* a-SiO2 (4.1 OH/nm²), MoF6 adsorbed on a full inhibitor layer of ethanol (bound by EtOH + OH* → C2H5O* + H2O; 3.4 per nm²), less one molecule per cell,, 1.45 nm² surface unit cell: transition-state theory on optB88-vdW//r2SCAN+rVV10 (remark: not checked against measurements; one patch of a glass that a learned potential made; the slab has a lower form; with estimated vibrations) base-10 logarithm of the rate constant for desorption of the intact molecule in s⁻¹ at 250 °C 12.5
* In_3 cluster on the clean MgO(100) surface, lowest-lying isomer found, unreacted with the support: r2SCAN+rVV10 (remark: this method missed its lab check) cluster binding energy per atom vs. separated adatoms on the surface (positive = bound) 0.77 eV, detachment energy of one atom to an isolated adatom 1.06 eV, energy released per atom on forming the adsorbed cluster from free gas-phase atoms (positive if exothermic) 1.66 eV
* amorphous In-Ga-Zn-O (In:Ga:Zn = 1:4:1), Zn atom (bonded to 4 O; 3.38 Å from the defect) at an O vacancy holding one H (charge +1; as H on metal; the missing O was bonded to 1 In and 2 Ga; nearest metals Ga at 1.7 Å, Ga at 1.9 Å, In at 2.2 Å, Ga at 3.4 Å and In at 3.4 Å): HSE06 on r2SCAN geometries (remark: such values missed their lab check; a learned potential made the glass) ⁶⁷Zn quadrupole coupling C_Q (eQV_zz/h) 24.7 MHz
* reaction Al(CH3CH(CH2)CH3)* → Al* + CH3CH(CH2)CH3* on Al/Sc-terminated Al3Sc(111) precovered with 13.8 Al per nm², 1.16 nm² surface supercell: harmonic transition-state theory on optB88-vdW//rev-vdW-DF2 (remark: the same calculation in rev-vdW-DF2 missed its lab check on clean surfaces' barriers) 200 °C forward rate constant, log10(k/s⁻¹) 4.0, 300 °C forward rate constant, log10(k/s⁻¹) 5.4, 400 °C forward rate constant, log10(k/s⁻¹) 6.5, log10 of the reverse reaction rate per site in s⁻¹ at unit coverages and 300 °C 8.9
* otherwise H-saturated Ge(110), reaction CH3* + H* → CH4(g) (recombinative desorption) at two bonded surface atoms (Ge-CH3 and Sn-H), surface cell area 1.36 nm²: RPBE//r2SCAN+rVV10 (remark: r2SCAN+rVV10 missed its lab check on barriers; a higher saddle may lie on the way; the surface rearranged as it relaxed) activation barrier 1.91 eV, reverse barrier from the adsorbed products 2.01 eV
* second intermediate in the aqueous cleavage of the Si-C bond of SiF3-CH(SiH3)2 (a cluster model of SiC or SiCO) by OH⁻, 3 further explicit waters, etchant at 1 mol/L, associative path; at this point: with the bond broken and a new group on the center: ωB97M-V/SMD//B3LYP-D4 central Si atomic charge (IAO) 2.11 e, charge of the departing C atom in the intrinsic atomic orbital basis -1.33 e, bond order (Wiberg) of the new Si–O linkage 0.92
* a free-standing (001) film of 6 cation layers cut from polar orthorhombic (Pca21) HfO2, polar axis c, with 3 H2O taken up on each face and 1 × (H⁺ taken off on the positive face and H⁺ added on the negative face) per 26 Å² cell: HSE06 on r2SCAN+rVV10 geometries (remark: not checked against measurements; rough, as the bare film leaves this phase) energy change per cell on H2O uptake, relative to the bare film (negative if favourable) -5.735 eV
* CH3O overlayer on Ru(0001), 1.02 nm² surface supercell: rev-vdW-DF2 Ē_f per adsorbate (θ = 1.0 nm⁻², zero of energy: CH4(g), H2O(g), H2(g)) 0.34 eV, Ē_f per adsorbate (θ = 2.0 nm⁻², zero of energy: CH4(g), H2O(g), H2(g)) 0.37 eV, Ē_f per adsorbate (θ = 3.9 nm⁻², zero of energy: CH4(g), H2O(g), H2(g)) 0.45 eV, Ē_f per adsorbate (θ = 5.9 nm⁻², zero of energy: CH4(g), H2O(g), H2(g)) 0.54 eV, Ē_f per adsorbate (θ = 6.9 nm⁻², zero of energy: CH4(g), H2O(g), H2(g)) 0.56 eV, Ē_f per adsorbate (θ = 7.9 nm⁻², zero of energy: CH4(g), H2O(g), H2(g)) 0.61 eV
* silicon carbide (No. 186), C-site B at the C-core 30° partial (Shockley type, basal plane), 4H polytype, Burgers vector 1/3⟨1-100⟩, line along ⟨11-20⟩, glide plane (0001), core structure: glide set, with its core atoms paired along the line, one defect per 12.3 Å of line: r²SCAN B nearest-neighbour distance at the dislocation core (q = -1) 1.79 angstrom, net atomic charge of B at the dislocation core from Löwdin population analysis, charge state -1 -0.78 e, core-centre distance of the minimum-energy site, charge -1 0.5 angstrom, excess Voronoi volume of its most stable site in the clean dislocation core, for charge state -1 -4.3 %
* tantalum (No. 229), Ta-site Mn at the energy barrier top for 1/2[1-11] shear on (110): r²SCAN QTAIM charge of Mn in the site adjacent to the fault plane -0.30 e, distance between manganese and its closest atom, for Mn on the site nearest the fault plane 2.758 angstrom, QTAIM charge of Mn at a site remote from the fault -0.26 e, Mn nearest-neighbour distance far from the fault plane 2.852 angstrom, defect relaxation volume away from the fault, in the bulk-like region -4.1 Å^3
* gallium arsenide (No. 216), under [100] uniaxial tensile stress: r²SCAN energy relative to the unstrained structure at 1% tensile strain 0.6 meV per atom, energy relative to the unstrained structure at 2.5% tensile strain 3.9 meV per atom, energy relative to the unstrained structure at 5% tensile strain 15.7 meV per atom, energy relative to the unstrained structure at 7.5% tensile strain 35.5 meV per atom, energy relative to the unstrained structure at 10% tensile strain 63.2 meV per atom, energy relative to the unstrained structure at 12.5% tensile strain 98.6 meV per atom
* B20 AlPt (No. 198): RPBE (remark: not checked against measurements) total Fermi surface area, summed over both spins 9.26 Å⁻², mean Fermi velocity v_F 5.79 ×10⁵ m/s, DOS at E_F 0.183 states/(eV atom)